We ran PBE0-D3(BJ) on gaseous SeMe(iPr) and found that its shortest Se-C distance, centre to ligand is 1.940 Å, its maximum Se-C distance between the central atom and its ligands is 1.964 Å, its intrinsic atomic orbital charge on the central Se is 0.11 e and its central-atom Se charge from Bader charge analysis is 0.14 e.
When gaseous Se(CF3)2⁻ (doublet, anion of: bis(trifluoromethyl)selenium) is calculated with ωB97X-D3(BJ), the shortest center-to-ligand Se-C distance is 1.920 Å, the longest Se–C distance from the central atom to a ligand is 2.649 Å and the carbon–selenium–carbon angle is 87 °.
We ran ωB97X-D3(BJ) on gaseous SeMe(CF3)⁻ (doublet, in loosely held pieces, anion of: methyl(trifluoromethyl)selenium) and found that its minimum Se-C distance is 1.906 Å.
We ran PBE0-D3(BJ) on gaseous SeMe(tBu) and found that its shortest Se-C distance, centre to ligand is 1.939 Å, its maximum Se-C distance between the central atom and its ligands is 1.982 Å, its intrinsic atomic orbital charge on the central Se is 0.10 e and its central-atom Se charge from Bader charge analysis is 0.13 e.